DFT results

r2SCAN+rVV10 with HSE06 band edges predicts that Li₂O(111) grown on Ba₃As₂O₈(0001) has a valence offset (film less substrate) of 1.87 eV and a conduction offset (film less substrate) of 2.26 eV. r2SCAN+rVV10 with HSE06 band edges gives NaF(100) grown on KBrO₃(11-20) a valence offset (film less substrate) of -1.61 eV and a conduction offset (film less substrate) of 2.44 eV. r2SCAN+rVV10 with HSE06 band edges gives NaCl(100) grown on KTbS₂(10-14) (remark: 4f levels left out) a valence offset (film less substrate) of -2.58 eV and a conduction offset (film less substrate) of 0.963 eV. r2SCAN+rVV10 with HSE06 band edges predicts that RbI(100) grown on RbTmO₂(0001), lattice match 3 (remark: 4f levels left out) has a valence offset (film less substrate) of -3.60 eV and a conduction offset (film less substrate) of -4.11 eV. r2SCAN+rVV10 with HSE06 band edges gives CdCl₂(0001) grown on Ta₃N₅(001) a valence offset (film less substrate) of -4.02 eV and a conduction offset (film less substrate) of -1.39 eV. r2SCAN+rVV10 with HSE06 band edges gives RbCl(100) grown on hexagonal MoTe₂(0001) a valence offset (film less substrate) of -2.15 eV and a conduction offset (film less substrate) of 2.94 eV. r2SCAN+rVV10 with HSE06 band edges predicts that F-43m GaAs(110) on P63/mmc MoSe2(0001) has a valence offset (film less substrate) of 0.128 eV and a conduction offset (film less substrate) of 0.0321 eV. r2SCAN+rVV10 with HSE06 band edges predicts that Fm-3m CaS(100) on Pm-3m SrZrO3(100), fit 3 has a valence offset (film less substrate) of 0.907 eV and a conduction offset (film less substrate) of -0.546 eV. r2SCAN+rVV10 with HSE06 band edges gives CaO(100) grown on triclinic HfZrO₄(110) [baddeleyite (110)], lattice match 4 a valence offset (film less substrate) of 0.472 eV and a conduction offset (film less substrate) of 0.415 eV. r2SCAN+rVV10 with HSE06 band edges predicts that P-3m1 BaMg2As2(0001) on P-3m1 La2O3(0001) has a valence offset (film less substrate) of 2.65 eV and a conduction offset (film less substrate) of -1.05 eV. r2SCAN+rVV10 with HSE06 band edges predicts that Ga₂Se₃(010) grown on Si(110) has a valence offset (film less substrate) of -1.04 eV and a conduction offset (film less substrate) of -0.100 eV. r2SCAN+rVV10 with HSE06 band edges predicts that tetragonal GeO₂(100) grown on LiTaO₃(11-20) has a valence offset (film less substrate) of 0.792 eV and a conduction offset (film less substrate) of -0.702 eV. r2SCAN+rVV10 with HSE06 band edges predicts that rhombohedral LaAlO₃(0001) grown on LiCoO₂(0001) has a valence offset (film less substrate) of -1.64 eV and a conduction offset (film less substrate) of -0.648 eV. r2SCAN+rVV10 with HSE06 band edges gives PbSe(110) grown on trigonal SiO₂(01-11) a valence offset (film less substrate) of 3.65 eV and a conduction offset (film less substrate) of -3.90 eV. r2SCAN+rVV10 with HSE06 band edges gives cubic C(100) grown on Nb₂O₅(111) a valence offset (film less substrate) of 2.42 eV and a conduction offset (film less substrate) of 3.62 eV. r2SCAN+rVV10 with HSE06 band edges predicts that AgI(110) grown on CeO₂(110) has a valence offset (film less substrate) of 1.83 eV and a conduction offset (film less substrate) of 0.630 eV.